AlIn3 [Pm-3m] | r2SCAN (remark: doubtful: the cell and its end members may not have kept one structure) | energy of mixing from Al and In in the Fm-3m structure 141.3 meV/atom
Mg2Cd2Se3S [Cm] | PBE+D3(BJ) | hole mass (harmonic mean over directions) 0.443 m_e
WMoSi4(001) surface [I41/amd], film thickness 7.8 Å | PBE (remark: doubtful: it includes the strain energy of another functional's geometry) | surface energy 2.40 J/m2
In3Al3As5Sb [Cm] | LDA (remark: doubtful: it includes the strain energy of another functional's geometry) | formation energy -0.28 eV/atom
ferroelectric LiNbO3 [R3c] | PBEsol | hole mass (harmonic mean over directions) 1.874 m_e
InBi [P63/mmc] | PBE+D3(BJ) | density of states within about 0.2 eV of the Fermi level 0.593 states/eV per atom
SnSi3 [P-6m2], antimony incorporated on the silicon sublattice (Sb_Si) (next to 4 Si), 1-in-24 replacement | PBEsol (remark: doubtful: it includes the strain energy of another functional's geometry) | substitution energy 0.49 eV
HfNbN2 [Pmmn], (001) surface, 5.3 Å film | PBEsol | surface energy 2.44 J/m2
ZrSSe [P3m1], free-standing 2D crystal, 2L | PBE+D3(BJ) | mean distance to the nearest neighbour 2.601 Å | height between the outermost atoms 8.960 Å | mean spacing of the layers 5.908 Å
cuprite (Cu2O), (111) facet, film thickness 9.8 Å | PBEsol | mean distance to the nearest neighbour 1.829 Å | distance between the film's outermost nuclei 8.701 Å | shortest distance between two atoms 1.806 Å
hexagonal close-packed Ir | PBE | density of states within about 0.4 eV of the Fermi level 1.219 states/eV per atom
FeCoB2(100) surface [I-4m2], film thickness 5.8 Å | r2SCAN | magnetic moment 0.61 μB/atom